DFT results

Task: estimate the r²SCAN result for SnCd2GeP4 in I-4.
Answer: min. optical phonon freq. at Γ (imag. as negative) 61.94 cm-1

Q: What does r²SCAN give for AlGa2Sc2N5 in R3m?
A: The min. optical phonon freq. at Γ (imag. as negative) is 96.53 cm-1, the average high-frequency dielectric constant is 7.477, the long-wavelength index of refraction (isotropic average) is 2.734 and the refractive index difference ne − no is -0.048.

Q: What does HSE06+D3 give for SeTe2 in P1 (remark: doubtful: the cells may differ in a second way, such as a distortion that only some of them made, so their differences needn't come from the stated change)?
A: The min. optical phonon freq. at Γ (imag. as negative) is 43.80 cm-1.

Task: estimate the PBEsol result for GaInP2 in P3m1 (at a pressure of 1.5 GPa).
Answer: min. optical phonon freq. at Γ (imag. as negative) 58.36 cm-1, isotropic average of the lattice thermal conductivity tensor at 300 K 40.08 W/mK, lattice thermal conductivity perpendicular to the c axis at 300 K 42.33 W/mK, c-axis lattice thermal conductivity at 300 K 35.59 W/mK and mean phonon thermal conductivity κph at 300 K, excluding phonon-isotope scattering 41.29 W/mK

Task: estimate the MACE-MPA-0 (machine-learned potential) result for HfRuCuSi2 in I-4m2.
Answer: min. optical phonon freq. at Γ (imag. as negative) 90.40 cm-1

Task: estimate the PET-OMat-S (machine-learned potential) result for PdCoTi4 in Cmmm.
Answer: min. optical phonon freq. at Γ (imag. as negative) 113.0 cm-1

Task: estimate the HSE06 result for GaMg2CsSe4 in I-42m.
Answer: min. optical phonon freq. at Γ (imag. as negative) 47.41 cm-1

Task: estimate the HISS result for R-Nb2O5 in C2/m (-3% strain along the [001] axis, no transverse cell relaxation) (remark: doubtful).
Answer: min. optical phonon freq. at Γ (imag. as negative) 103.4 cm-1